B2AsSb (space group P-4m2) | PBEsol on HSE06 bands with spin–orbit coupling | electron mobility μe in the c direction at 300 K: 478.8 cm² V⁻¹ s⁻¹